1. NiSrSO6 (P312): PBEsol calculated minimum direct energy gap 1.124 eV
2. C4H5NO3 (P212121), at 4 GPa: MS1 calculated bandgap 4.6 eV
3. CuHg2GaTe4 (I-4): MACE-MPA-0 (machine-learned potential) K0 38 GPa
4. SrO6Br2 (C2/c): PBE0 calculated minimum direct energy gap 6.796 eV, shear modulus (VRH average) 16.27 GPa, VRH-averaged elastic modulus E 41.03 GPa, Hill-averaged Poisson ratio 0.261, vL (polycrystal) 3.650 km s⁻¹, S-wave velocity of the polycrystalline material 2.075 km s⁻¹
5. scheelite-type BaWO4 (I41/a), -2.4% uniaxial strain along [001]: PBEsol strain energy 2.057 meV/atom, σ (uniaxial, tension positive) -1.417 GPa
6. Mn16SiGe (C2/m): HSEsol calculated bandgap 0.0 eV
7. CdKRbO2 (I4mm): HSE06+BSE binding energy of the lowest Q = 0 exciton 1.351 eV, energy of the first bright exciton 2.326 eV, onset energy of strong light absorption (abs. coeff. 10/μm) 2.212 eV
8. RuTiZrHfN4 (P2/m), +4.5% biaxial strain in the (001) plane, other dimensions held: PET-OMAD-S (machine-learned potential) strain energy 69.62 meV/atom, mean biaxial stress (tension positive) 21.78 GPa